When the gas-phase dissociation Zr(NEtMe)3 → Zr(NEtMe)2 + NEtMe is calculated with B2GP-PLYP-D3(BJ)//ωB97X-D3(BJ) (remark: not checked against measurements; a ground state's spin is unsure), the ΔE_diss(0 K) is 3.96 eV.
We ran r²SCAN-D4//ωB97X-D3(BJ) on Si(SiH₃)Cl₂(g) dissociating to SiCl₂(g) and SiH₃(g) (remark: not checked against measurements) and found that its ΔE_diss(0 K) is 1.68 eV.
We ran B2GP-PLYP-D3(BJ)//ωB97X-D3(BJ) on cleavage of the CF₃CH(O)CF₃–H bond in gas-phase (CF₃)₂CHOH (parent molecule: hexafluoroisopropanol) (remark: not checked against measurements) and found that its ΔE_diss(0 K) is 4.60 eV.
When the gas-phase dissociation AlCl(OtBu) → AlCl + OtBu is calculated with CCSD(T)//ωB97X-D3(BJ) (remark: not checked against measurements), the ΔE_diss(0 K) is 2.96 eV.
When cleavage of the H₂CS–H bond in gas-phase CH₂SH (parent molecule: sulfanylmethyl radical) is calculated with PBE0-D3(BJ)//ωB97X-D3(BJ) (remark: not checked against measurements), the ΔE_diss(0 K) is 2.00 eV.
When the gas-phase dissociation TiCp(OMe) → Ti(OMe) + Cp is calculated with r²SCAN-D4//ωB97X-D3(BJ) (remark: not checked against measurements; a ground state's spin is unsure), the ΔE_diss(0 K) is 4.46 eV.
We ran ωB97M-V//ωB97X-D3(BJ) on the gas-phase dissociation Al(iBu)Cl2 → AlCl2 + iBu (remark: not checked against measurements) and found that its ΔE_diss(0 K) is 3.51 eV.
When the gas-phase dissociation ZrHF2 → ZrF2 + H is calculated with ωB97M-V//ωB97X-D3(BJ) (remark: not checked against measurements; a ground state's spin is unsure), the ΔE_diss(0 K) is 3.27 eV.
When IrH(CO)₂(g) dissociating to IrH(CO)(g) and CO(g) is calculated with CCSD(T)//ωB97X-D3(BJ) (remark: not checked against measurements), the ΔE_diss(0 K) is 1.96 eV.
When the gas-phase dissociation TeCl3 → TeCl2 + Cl is calculated with B2GP-PLYP-D3(BJ)//ωB97X-D3(BJ) (remark: not checked against measurements), the ΔE_diss(0 K) is 1.57 eV.
When cleavage of the IrOCl₂–O bond in gas-phase IrO₂Cl₂ is calculated with ωB97M-V//ωB97X-D3(BJ) (remark: not checked against measurements), the ΔE_diss(0 K) is 2.89 eV.
When the gas-phase dissociation InMeBr → InBr + CH3 is calculated with PBE0-D3(BJ)//ωB97X-D3(BJ) (remark: not checked against measurements), the ΔE_diss(0 K) is 0.64 eV.